First-principles data

According to ωB97M-V/SMD//B3LYP-D4, the cleavage of the Si-N bond in Si(NH<sub>2</sub>)F<sub>2</sub>-NHSiH<sub>3</sub> (Si3N4 cluster model) by aqueous F⁻ in the presence of NH<sub>4</sub>⁺ (3 additional explicit water molecules, 1 M preassociated etchant, associative pathway) (remark: this method missed its lab check) has a Gibbs energy of the fourth transition state relative to the separated reactants (H transfer, 25 °C) of -27.4 kJ/mol, a Gibbs energy of the fourth intermediate relative to the separated reactants (adduct, 25 °C) of -50.1 kJ/mol, a Gibbs energy of the fifth transition state relative to the separated reactants (Si-N breaks, 25 °C) of -21.8 kJ/mol and a Gibbs energy of the product complex relative to the separated reactants (25 °C) of -62.0 kJ/mol. At the LC-ωPBE-D3(BJ)/SMD//B3LYP-D4 level, the aqueous cleavage of the Si-N bond of SiF3-NHSiH3 (a cluster model of silicon nitride) by HF2⁻ (6 further explicit waters, etchant at 1 mol/L, associative path) (remark: this method missed its lab check) shows a Gibbs energy of the fourth transition state relative to the separated reactants (Si-F forms, 25 °C) of 11.4 kJ/mol, a Gibbs energy of the fourth intermediate relative to the separated reactants (adduct, 25 °C) of -52.0 kJ/mol, a Gibbs energy of the fifth transition state relative to the separated reactants (Si-N breaks and H transfer, 25 °C) of -22.9 kJ/mol and a Gibbs energy of the product complex relative to the separated reactants (25 °C) of -51.2 kJ/mol. At the ωB97M-V/SMD//B3LYP-D4 level, the ring opening of SiF<sub>2</sub>O(SiH<sub>2</sub>O) (a cluster model for strained SiO<sub>2</sub>) by H<sub>3</sub>PO<sub>4</sub> in water at the Si–O bond of SiF<sub>2</sub>-O (with 3 extra explicit water molecules and 1 M etchant, via an associative route) (remark: this method missed its lab check; in ωB97M-V/SMD it lies below a neighboring minimum, so is no barrier from that side) shows a Gibbs energy of the fourth transition state relative to the separated reactants (H transfer, 25 °C) of -20.6 kJ/mol. At the ωB97M-V/SMD//B3LYP-D4 level, breaking of the Si-O bond in SiF<sub>3</sub>-OAl(OH)<sub>3</sub>⁻ by HF in aqueous solution, with the anion as a cluster model of a silicate of Al (with 3 extra explicit water molecules and 1 M etchant, via an associative route) (remark: this method missed its lab check; in ωB97M-V/SMD it lies below a neighboring minimum, so is no barrier from that side; includes the metal's uptake of water; the metal may hold too few waters; forms with a further bridge, which can be much lower, were left out) shows a Gibbs energy of the fourth transition state relative to the separated reactants (H transfer, 25 °C) of -9.9 kJ/mol.